Calculated properties

Crystal; Space group; Case; Method; Remark; Result
PtCoO2; #166; substitutional Cd impurity at the Co site, 1 of 7 replaced; r²SCAN; doubtful; electronic density of states near the Fermi level (within about 0.4 eV) 0.366 states/eV per atom
PdIn6; #123; neutral vacant In site (site 1 of 3), simulation box of 28 atoms; PBEsol; -; electronic density of states near the Fermi level (within about 0.4 eV) 0.458 states/eV per atom
Ga3B5N4As4; #8; -; HSE12s; doubtful; electronic density of states near the Fermi level (within about 0.4 eV) 0.093 states/eV per atom
1T-PtSe2; #164; substitutional Ti impurity at the Pt site, 1 of 9 replaced; rev-vdW-DF2; -; electronic density of states near the Fermi level (within about 0.4 eV) 0.286 states/eV per atom
HfMo3Se2Te6; P3m1; Cl substituting for Te (site 5 of 6), 1 in 24; HSE12s; -; electronic density of states near the Fermi level (within about 0.4 eV) 0.237 states/eV per atom
Mg3Y2Co2; Cmmm; neutral Y vacancy, 35-atom cell; r²SCAN; -; "electronic density of states near the Fermi level (within about 0.4 eV) 0.652 states/eV per atom; spin polarization near the Fermi level -20.79 %; net magnetic moment of the simulation cell (spin only) 8.444 Bohr magnetons; maximum local spin moment 1.630 Bohr magnetons"
TaVMn2Ir2Al2; #115; neutral antisite Ir on the vanadium sublattice, simulation box of 32 atoms; r²SCAN; -; electronic density of states near the Fermi level (within about 0.4 eV) 0.222 states/eV per atom
La2BiO2; I4/mmm; N substituting for O, 1 in 10; optPBE-vdW; -; electronic density of states near the Fermi level (within about 0.4 eV) 0.189 states/eV per atom
MgLaRhSi2; #119; -; optB86b-vdW; -; electronic density of states near the Fermi level (within about 0.4 eV) 0.499 states/eV per atom
Ag5Al3; R3m; Li substituting for Ag (site 4 of 5), 1 in 20; MS1; doubtful; electronic density of states near the Fermi level (within about 0.4 eV) 0.277 states/eV per atom
YPtAu2; I-4m2; neutral Pt-on-Y antisite, 36-atom cell; PBEsol; -; electronic density of states near the Fermi level (within about 0.4 eV) 0.360 states/eV per atom
Nb5Si3; #69; substitutional Bi impurity at the Si site (site 3 of 3), 1 of 12 replaced; HSE06; -; electronic density of states near the Fermi level (within about 0.4 eV) 0.357 states/eV per atom
La3BiO; #166; substitutional S impurity at the O site, 1 of 9 replaced; HSE06; -; electronic density of states near the Fermi level (within about 0.4 eV) 0.868 states/eV per atom
HfW2MoSi8; #69; -; r2SCAN+SOC; -; electronic density of states near the Fermi level (within about 0.4 eV) 0.269 states/eV per atom
CuAu3Li16; #87; -; HSEsol+SOC; -; electronic density of states near the Fermi level (within about 0.4 eV) 0.302 states/eV per atom
Hf2NbSb; #123; substitutional Ta impurity at the Nb site, 1 of 8 replaced; r²SCAN; -; electronic density of states near the Fermi level (within about 0.4 eV) 0.614 states/eV per atom
NbWMoS6; #156; -; SOGGA; -; electronic density of states near the Fermi level (within about 0.4 eV) 0.257 states/eV per atom
TaS2; #166; substitutional Zn impurity at the Ta site, Zn doping level: 12.5%; HSE06+D3(BJ); doubtful; electronic density of states near the Fermi level (within about 0.4 eV) 0.278 states/eV per atom
Ba2MgZn3Ga4; C222; Co substituting for Zn (5-fold site), 1 in 9; HSE06; -; electronic density of states near the Fermi level (within about 0.4 eV) 0.483 states/eV per atom
AgAl; #156; substitutional Zn impurity at the Al site (site 1 of 3), Zn doping level: 3.7%; LDA; -; electronic density of states near the Fermi level (within about 0.4 eV) 0.298 states/eV per atom
BaNb7O9; #123; substitutional Ag impurity at the Nb site (site 3 of 3), Ag doping level: 14.3%; PBEsol; -; electronic density of states near the Fermi level (within about 0.4 eV) 0.307 states/eV per atom
Ga2Al6N7P; #156; neutral antisite Al on the Ga sublattice (next to 4 N), simulation box of 48 atoms; PBEsol; -; electronic density of states near the Fermi level (within about 0.4 eV) 0.079 states/eV per atom
Ta5VC3; #156; neutral vacant Ta site (site 2 of 5), simulation box of 36 atoms; PBEsol; -; electronic density of states near the Fermi level (within about 0.4 eV) 0.426 states/eV per atom
Zr4AuAs; #124; substitutional Nb impurity at the Zr site, 1 of 16 replaced; GAM; -; electronic density of states near the Fermi level (within about 0.4 eV) 0.823 states/eV per atom
ordered LaRuGe0.5Si0.5; #99; -; TPSS; -; electronic density of states near the Fermi level (within about 0.4 eV) 0.687 states/eV per atom
CaCo2BP; I4mm; -; r²SCAN; -; electronic density of states near the Fermi level (within about 0.4 eV) 0.388 states/eV per atom
TiIrO4; #31; -; r2SCAN+D3(BJ)-ATM; doubtful: the average over energy may be far from the value at the Fermi level itself, and can even change the other way; electronic density of states near the Fermi level (within about 0.4 eV) 0.311 states/eV per atom
Au5Sn; R32; Lu substituting for Au (next to 10 Au and 2 Sn), 1 in 20; PBEsol; -; electronic density of states near the Fermi level (within about 0.4 eV) 0.320 states/eV per atom
ordered Cd0.8Hg0.2O; #12; substitutional S impurity at the O site (next to 6 Cd), 1 of 15 replaced; HSE06; -; electronic density of states near the Fermi level (within about 0.4 eV) 0.086 states/eV per atom
L12 FePd3; -; substitutional Y impurity at the Pd site, 1 of 24 replaced; r2SCAN+rVV10; -; "electronic density of states near the Fermi level (within about 0.4 eV) 0.695 states/eV per atom; spin polarization near the Fermi level -47.47 %; maximum local spin moment 3.605 Bohr magnetons"
CsCuF3; #140; neutral vacant F site (6-fold site), simulation box of 30 atoms; LDA; -; electronic density of states near the Fermi level (within about 0.4 eV) 0.250 states/eV per atom
Mg2AgGeTe4; I-42m; Si substituting for Ge, 1 in 5; PBEsol; -; electronic density of states near the Fermi level (within about 0.4 eV) 0.248 states/eV per atom